With DD-r²SCANH, we obtain for NaB₂F₇ (#5) a calculated band gap of 15.89 eV.